{"compound": "CsCaI₂Cl", "space_group": "P4/mmm, #123", "method": "HSE", "calculated band gap [eV]": 4.99}
{"compound": "Be₄CrO₅", "space_group": "P4₂/mmc, #131", "method": "PBE+U", "calculated band gap [eV]": 2.72}